Simulation summary

Within r²SCAN+rVV10, In3Se (space group R-3m) (remark: metallic, and in good metals electrons carry most of the heat) is found to have an electronic thermal conductivity at 300 K from the Wiedemann–Franz law (r2SCAN) of 25 W m⁻¹ K⁻¹, a ratio of bulk to shear moduli (K/G) of 2.14, a longitudinal wave velocity of 3.21 km/s, a S-wave velocity V_S of 1.72 km/s, an average sound speed v_avg of 1.92 km/s, a Debye temperature T_D of 193 K and a κ_L,min of 0.42 W m⁻¹ K⁻¹.
Within r2SCAN, ScCo2Si2 (space group I4/mmm) (remark: metallic, and in good metals electrons carry most of the heat) is found to have an electronic thermal conductivity from the Wiedemann–Franz law at 300 K of 53 W m⁻¹ K⁻¹, a ratio of bulk to shear moduli (K/G) of 1.63, a longitudinal wave velocity of 7.58 km/s, a S-wave velocity V_S of 4.41 km/s, an average sound speed v_avg of 4.89 km/s, a Debye temperature T_D of 613 K and a κ_L,min of 1.6 W m⁻¹ K⁻¹.
YScAsTe (space group R3m) was studied in r²SCAN+rVV10 (remark: metallic, and in good metals electrons carry most of the heat), where its electronic thermal conductivity at 300 K from the Wiedemann–Franz law (r2SCAN) equals 16 W m⁻¹ K⁻¹, its ratio of bulk to shear moduli (K/G) equals 1.53, its longitudinal wave velocity equals 5.06 km/s, its S-wave velocity V_S equals 2.99 km/s, its average sound speed v_avg equals 3.31 km/s, its Debye temperature T_D equals 339 K and its κ_L,min equals 0.72 W m⁻¹ K⁻¹.
Ti5TaC6 (space group C2/m) was studied in r2SCAN (remark: metallic, and in good metals electrons carry most of the heat), where its electronic thermal conductivity from the Wiedemann–Franz law at 300 K equals 55 W m⁻¹ K⁻¹, its ratio of bulk to shear moduli (K/G) equals 1.32, its longitudinal wave velocity equals 9.16 km/s, its S-wave velocity V_S equals 5.63 km/s, its average sound speed v_avg equals 6.21 km/s, its Debye temperature T_D equals 850 K and its κ_L,min equals 2.4 W m⁻¹ K⁻¹.
Ni2HfSb (space group P63/mmc) was studied in r2SCAN (remark: metallic, and in good metals electrons carry most of the heat), where its electronic thermal conductivity from the Wiedemann–Franz law at 300 K equals 15 W m⁻¹ K⁻¹, its ratio of bulk to shear moduli (K/G) equals 2.37, its longitudinal wave velocity equals 4.80 km/s, its S-wave velocity V_S equals 2.49 km/s, its average sound speed v_avg equals 2.79 km/s, its Debye temperature T_D equals 333 K and its κ_L,min equals 0.87 W m⁻¹ K⁻¹.
Al3Au7Ca2 (space group P2/m) was studied in r2SCAN (remark: metallic, and in good metals electrons carry most of the heat), where its electronic thermal conductivity from the Wiedemann–Franz law at 300 K equals 23 W m⁻¹ K⁻¹, its ratio of bulk to shear moduli (K/G) equals 2.87, its longitudinal wave velocity equals 3.71 km/s, its S-wave velocity V_S equals 1.81 km/s, its average sound speed v_avg equals 2.03 km/s, its Debye temperature T_D equals 225 K and its κ_L,min equals 0.56 W m⁻¹ K⁻¹.
ScPdAu4 (space group C2/m) was studied in r2SCAN (remark: metallic, and in good metals electrons carry most of the heat), where its electronic thermal conductivity from the Wiedemann–Franz law at 300 K equals 42 W m⁻¹ K⁻¹, its ratio of bulk to shear moduli (K/G) equals 3.78, its longitudinal wave velocity equals 3.67 km/s, its S-wave velocity V_S equals 1.62 km/s, its average sound speed v_avg equals 1.83 km/s, its Debye temperature T_D equals 211 K and its κ_L,min equals 0.58 W m⁻¹ K⁻¹.
Within r2SCAN, MgIrAgIn (space group F-43m) (remark: metallic, and in good metals electrons carry most of the heat) is found to have an electronic thermal conductivity from the Wiedemann–Franz law at 300 K of 86 W m⁻¹ K⁻¹, a ratio of bulk to shear moduli (K/G) of 3.79, a longitudinal wave velocity of 4.02 km/s, a S-wave velocity V_S of 1.78 km/s, an average sound speed v_avg of 2.00 km/s, a Debye temperature T_D of 232 K and a κ_L,min of 0.64 W m⁻¹ K⁻¹.
Within r2SCAN, Ni9Ti2Zr (space group R-3m) (remark: metallic, and in good metals electrons carry most of the heat) is found to have an electronic thermal conductivity from the Wiedemann–Franz law at 300 K of 33 W m⁻¹ K⁻¹, a ratio of bulk to shear moduli (K/G) of 2.14, a longitudinal wave velocity of 6.30 km/s, a S-wave velocity V_S of 3.38 km/s, an average sound speed v_avg of 3.77 km/s, a Debye temperature T_D of 492 K and a κ_L,min of 1.4 W m⁻¹ K⁻¹.
GaMo2TiC2 (space group P63/mmc) was studied in r2SCAN (remark: metallic, and in good metals electrons carry most of the heat), where its electronic thermal conductivity from the Wiedemann–Franz law at 300 K equals 13 W m⁻¹ K⁻¹, its ratio of bulk to shear moduli (K/G) equals 1.73, its longitudinal wave velocity equals 7.40 km/s, its S-wave velocity V_S equals 4.23 km/s, its average sound speed v_avg equals 4.70 km/s, its Debye temperature T_D equals 610 K and its κ_L,min equals 1.7 W m⁻¹ K⁻¹.
Within r2SCAN, W5Ta (space group Cmmm) (remark: metallic, and in good metals electrons carry most of the heat) is found to have an electronic thermal conductivity from the Wiedemann–Franz law at 300 K of 140 W m⁻¹ K⁻¹, a ratio of bulk to shear moduli (K/G) of 2.12, a longitudinal wave velocity of 5.10 km/s, a S-wave velocity V_S of 2.74 km/s, an average sound speed v_avg of 3.06 km/s, a Debye temperature T_D of 361 K and a κ_L,min of 0.92 W m⁻¹ K⁻¹.
Al15ZrTb4 (space group R-3m) was studied in r2SCAN (remark: metallic, and in good metals electrons carry most of the heat), where its electronic thermal conductivity from the Wiedemann–Franz law at 300 K equals 33 W m⁻¹ K⁻¹, its ratio of bulk to shear moduli (K/G) equals 1.28, its longitudinal wave velocity equals 5.93 km/s, its S-wave velocity V_S equals 3.67 km/s, its average sound speed v_avg equals 4.04 km/s, its Debye temperature T_D equals 453 K and its κ_L,min equals 1.0 W m⁻¹ K⁻¹.